formula & symmetry & case & functional & computed VBM–CBM gap [eV] \\
\hline
In$_{4}$AlN$_{3}$P$_{2}$ & Cm, monoclinic & - & r2SCAN+SOC & 0.00 \\
SrAsH & R3m, rhombohedral & +1.5% equibiaxial strain in (0001), other strain components zero & DFT (PBEsol) & 0.53 \\
PbZn$_{5}$S$_{5}$Se & P3m1, trigonal & with the lattice vectors of HgZn$_{5}$S$_{5}$Se & HSE06 hybrid DFT & 1.64 \\
Sn$_{2}$C$_{5}$Si & Pmm2, orthorhombic & - & DFT (PBEsol) & 0.00 \\
Hf$_{3}$ZrO$_{8}$ (hafnium zirconium oxide) & P$\bar{4}$m2, tetragonal & - & GW (G0W0@PBE) & 6.08 \\
Sc$_{2}$Zr$_{3}$Co$_{2}$ intermetallic & C2/m, monoclinic & - & HSE06 hybrid DFT & 0.00 \\
FePt$_{2}$Rh intermetallic & I$\bar{4}$m2, tetragonal & - & r2SCAN meta-GGA & 0.00 \\
Cd$_{3}$SbI$_{3}$ & Pm$\bar{3}$m, cubic & - & r2SCAN meta-GGA & 0.00 \\